DFT results

Compound	Symmetry	Case	Theory	Remark	Result	experiment
lutetium niobate(001)	P2/c	10.5 Å thick film	PBE	-	surface energy 0.9 J/m²	-
ordered Sb2Se0.5Te2.5	C2/m	atomically thin sheet, 2-layer stack	HSE06@PBE	-	electron affinity 4.2 eV	-
alpha-aluminum sulfide	P61	-	MACE-MPA-0 (machine-learned potential)	-	energy of formation -1.1 eV per atom	formation enthalpy -172.9 kcal/mol (298 K, combustion microbomb calorimetry)
platinum palladium silicide (PtPdSi2)	Pmc21	-	MACE-MPA-0 (machine-learned potential)	-	volume 15 Å³ per atom	-
sodium copper indium phosphide (Na2CuInP2)	-	(001)-oriented film, roughly 7 Å in thickness, outermost Na sites occupied by Hg	r²SCAN+D3(BJ)	-	work function 5.1 eV	-
CuPt-ordered In0.5Al0.5P	R3m	S_P (next to 3 Al and 1 In), on 1 of 14 sublattice sites	PBEsol	-	lattice constant a 4.001 Å; lattice constant c 19.75 Å; mean distance from the doped site to its 4 nearest neighbours 2.527 Å; change in volume per atom 0.110 %	-
ordered Ba0.5Sr0.5HfO3	I-42m	-	PBEsol	-	lattice constant a 5.795 Å; lattice constant c 8.318 Å; density 8.061 g/cm³; mean distance to the nearest neighbour 2.201 Å; shortest distance between two atoms 2.079 Å	-
ordered Zn0.5Cd0.5Se	R3m	V_Cd×, supercell size: 28 atoms, reference: pure elements	PBEsol	-	defect formation energy 2.9 eV	-
PbSi5	P3m1	Sb substituting for Pb, 1 in 4	PBEsol	-	density of states within about 0.4 eV of the Fermi level 0.184 states/eV per atom	-
ordered Ba0.5Sr0.5TiO3	R3m	Fe_Ti (site 2 of 2), on 1 of 8 sublattice sites	PBEsol	doubtful	net spin moment of the cell 3.926 μB	-
gallium aluminum arsenide (GaAl5As6)	Cm	Si_As (site 2 of 6), on 1 of 18 sublattice sites	MACE-MPA-0 (machine-learned potential)	-	substitution energy 1.6 eV	-
Hf2CO	R-3m	(10-10) surface, 4.7 Å film	PBE	doubtful: it includes the strain energy of another functional's geometry	surface energy 2.4 J/m²	-
Cu3Al2 intermetallic	C2/m	(001) surface plane, 12.9 Å thick film	PBEsol	-	density of states within about 0.2 eV of the Fermi level 0.299 states/eV per atom	-
hafnium molybdenum iron antimonide (HfMoFe2Sb2)	R3m	(11-20) surface plane, 6.3 Å thick film	PET-OMat-S (machine-learned potential)	-	surface energy 1.6 J/m²	-
Pt2GeSi	P21/m	(010) surface, 7.3 Å film	PBE	doubtful: it includes the strain energy of another functional's geometry	surface energy 1.3 J/m²	-
chalcopyrite copper gallium diselenide(110)	I-42d	7.9 Å thick film	PBEsol	-	computed smallest direct gap 1.116 eV	bulk CuGaSe2 (chalcopyrite, I-42d): band gap 1.68 eV
zinc-blende indium phosphide	F-43m	-	r2SCAN	-	bulk modulus 68 GPa	bulk modulus 71 GPa (cubic)
ordered Hf1.5Zr1.5N2O3	Cm	vanadium substitutional on Hf (site 3 of 3), dopant: V, 16.7%	r2SCAN	-	lattice constant a 10.48 Å; lattice constant b 4.000 Å; lattice constant c 10.59 Å; mean distance from the doped site to its 6 nearest neighbours 2.063 Å; change in volume per atom -1.713 %	-
ordered Ga0.5Al0.5As	P3m1	Hg_Ga (site 3 of 3), on 1 of 9 sublattice sites	MACE-MPA-0+D3(BJ) (machine-learned potential)	-	substitution energy 1.5 eV	-
ordered Sn0.625Si0.375	P-43m	-	GFN1-xTB (tight binding)	-	volume 29 Å³ per atom	-
La4As3N	Pm-3m	-	MACE-MPA-0 (machine-learned potential)	-	shear modulus (Hill average) 45.34 GPa; Young's modulus (Hill average) 111.4 GPa; highest zone-centre vibration of the computed cell 169.6 cm⁻¹; Poisson's ratio (Hill average) 0.229; longitudinal speed of sound in a polycrystal 4.617 km/s; transverse speed of sound in a polycrystal 2.739 km/s	-
ordered GaP0.25As0.75(010)	Cm	4.0 Å thick film	HSE06@PBE	-	ionization potential 5.7 eV	-
PtSSe	P21/m	atomically thin sheet, 2-layer stack	rev-vdW-DF2	-	electron affinity 4.7 eV	-
ordered WReS2Te0.5Se1.5	Pm	-	r²SCAN+rVV10	-	density of states within about 0.4 eV of the Fermi level 0.371 states/eV per atom	-
scandium tantalate(100)	I-4m2	5.9 Å thick film	PBEsol	-	electron affinity 4.1 eV	-
FeCoPt	Imm2	(100) surface, 6.6 Å film	PBE	-	net moment 1.7 μB per atom	-
cadmium selenide(110)	Fm-3m	6.0 Å thick film	PBE	doubtful: it includes the strain energy of another functional's geometry	surface energy 0.5 J/m²	-
BiSbSeTe2	-	atomically thin sheet	HSE06@PBE	-	computed widest gap near the Fermi level 1.121 eV; computed gap between filled and empty levels 1.121 eV	-
ordered Hf0.5Zr0.5C(10-10)	R-3m	4.7 Å thick film	PBEsol	-	density of states within about 0.2 eV of the Fermi level 0.869 states/eV per atom	-
tetragonal diplatinum silicide(100)	-	9.8 Å thick film	PBE	-	density of states within about 0.2 eV of the Fermi level 0.443 states/eV per atom	-
ordered HgS0.5Se0.25Te0.25	Cm	-	Stillinger-Weber (force field)	-	bulk modulus 56 GPa	-
fcc copper	-	-	PBEsol	-	Poisson's ratio (Hill average) 0.342; longitudinal speed of sound in a polycrystal 5.113 km/s; transverse speed of sound in a polycrystal 2.508 km/s; elastic Debye temperature 373.1 K	Poisson's ratio 0.343 (A1 (fcc)), longitudinal speed of sound 5.01 km/s (298 K), transverse speed of sound 2.33 km/s (293 K, ultrasonic), Debye temperature 343 K (calorimetric, low temperature)